{"compound": "Co2MnGe(111)", "space_group": "Fm-3m", "system": "top layer half a layer of Co, then Mn", "method": "DFT (r2SCAN)", "E_vac − EF [eV]": 3.89}
{"compound": "Ti3VN4(010)", "space_group": "Cmmm", "system": "top layer TiVN2, then Ti2N2", "method": "DFT (r2SCAN)", "E_vac − EF [eV]": 2.94}
{"compound": "Mn3Al2Si3", "space_group": "P-1", "system": "(010) surface, ending in Si over MnAl2", "method": "DFT (r2SCAN)", "E_vac − EF [eV]": 4.63}
{"compound": "LaAl2Ge2(10-11)", "space_group": "P-3m1", "system": "top layer Al, then Ge", "method": "DFT (r2SCAN)", "E_vac − EF [eV]": 3.33}
{"compound": "CrFeCoGe(011)", "space_group": "Imm2", "system": "top layer half a layer of Fe, then Ge", "method": "DFT (r2SCAN)", "E_vac − EF [eV]": 3.84}
{"compound": "CrB-type YCo(001)", "space_group": "Cmcm", "system": "top layer YCo, then YCo", "method": "DFT (r2SCAN)", "E_vac − EF [eV]": 3.24}
{"compound": "ErPt2Si2(001)", "space_group": "P4/nmm", "system": "top layer Si, then 2 Pt", "method": "DFT (r2SCAN)", "E_vac − EF [eV]": 4.56}
{"compound": "CrRh2Se4(001)", "space_group": "C2/m", "system": "top layer half a layer of Se, then half a layer of Cr, half a layer of Se and Rh", "method": "DFT (r2SCAN)", "E_vac − EF [eV]": 5.12}
{"compound": "SrPt4Ag(100)", "space_group": "F-43m", "system": "top layer half a layer of Ag, then 2 Pt", "method": "DFT (r2SCAN)", "E_vac − EF [eV]": 4.59}
{"compound": "Y4Co2InGe4(100)", "space_group": "C2/m", "system": "top layer In, then Ge", "method": "DFT (r2SCAN)", "E_vac − EF [eV]": 4.20}
{"compound": "Rh2Al9(001)", "space_group": "P21/c", "system": "top layer Al, then 3 Al", "method": "DFT (r2SCAN)", "E_vac − EF [eV]": 4.03}
{"compound": "MnP-type FeAs(100)", "space_group": "Pnma", "system": "top layer 2 Fe, then As", "method": "DFT (r2SCAN)", "E_vac − EF [eV]": 4.12}